Computed values

At the PBEsol ΔSCF on r2SCAN+rVV10 geometries level, a surface N atom (bonded to H and Si, and to 2 B of the adsorbate; donating an H bond to N; level with the adsorbate-free surface's top heavy atom) beside the adsorbed product of the step N-H* + B2H6 → N-B2H5* + H2 on β-Si3N4(0001) with 6.0 NH2 and 6.0 NH per nm² (coverage 0.67 per nm²) (remark: its lab check passed, but had no case like this; the product may have lower forms) shows a N 1s core-level binding energy (CLBE, from the surface's pre-adsorption vacuum level, aligned to one measured peak) of 402.74 eV and a N 1s CLS relative to the substrate component of 2.19 eV.